Simulation summary

## ZnGeAsP [Cc]
HSE06 with spin-orbit coupling where it matters, averaged at 300 K, over all directions results
mean hole mass in HSE06: 0.36 mₑ

## chalcopyrite MgSiP2 [I-42d]
HSE06 with spin-orbit coupling where it matters, averaged at 300 K, over all directions results
mean hole mass in HSE06: 0.48 mₑ

## AgCd2InS4 [Cm]
HSE06 with spin-orbit coupling where it matters, averaged at 300 K, over all directions results
mean hole mass in HSE06: 0.91 mₑ

## Al4CdAs4S [Pmn21], carriers: holes
HSE06 with spin-orbit coupling where it matters, averaged at 300 K, over all directions results
mean hole mass in HSE06: 0.52 mₑ

## AgZn3InS5 [P1]
HSE06 with spin-orbit coupling where it matters, averaged at 300 K, over all directions results
mean hole mass in HSE06: 1.17 mₑ

## Ga2InP3 [Cc]
HSE06 with spin-orbit coupling where it matters, averaged at 300 K, over all directions results
mean hole mass in HSE06: 0.51 mₑ

## CuYBaTe3 [Cmcm]
HSE06 with spin-orbit coupling where it matters, averaged at 300 K, over all directions results
mean hole mass in HSE06: 0.38 mₑ

## Al4Cu3AgTe8 [P1]
HSE06 with spin-orbit coupling where it matters, averaged at 300 K, over all directions results
mean hole mass in HSE06: 0.51 mₑ

## Sn2ZnCdCu4S8 [P-42m]
HSE06 with spin-orbit coupling where it matters, averaged at 300 K, over all directions results
mean hole mass in HSE06: 0.88 mₑ

## iridarsenite (IrAs2)
HSE06 with spin-orbit coupling where it matters, averaged at 300 K, over all directions results
mean hole mass in HSE06: 0.42 mₑ

## CaAl2Si2-type Mg2BaAs2
HSE06 with spin-orbit coupling where it matters, averaged at 300 K, over all directions results
mean hole mass in HSE06: 0.56 mₑ

## Cd2Mg3Se5 [I-4m2]
HSE06 with spin-orbit coupling where it matters, averaged at 300 K, over all directions results
mean hole mass in HSE06: 1.24 mₑ

## zinc blende BeTe
HSE06 with spin-orbit coupling where it matters, averaged at 300 K, over all directions results
mean hole mass in HSE06: 0.37 mₑ

## CuAu-I ordered GaInAs2 [P-4m2]
HSE06 with spin-orbit coupling where it matters, averaged at 300 K, over all directions results
mean hole mass in HSE06: 0.40 mₑ

## Ag2GeSe2S [Cmc21]
HSE06 with spin-orbit coupling where it matters, averaged at 300 K, over all directions results
mean hole mass in HSE06: 1.03 mₑ

## CdSr2SbP [Cmc21]
HSE06 with spin-orbit coupling where it matters, averaged at 300 K, over all directions results
mean hole mass in HSE06: 0.49 mₑ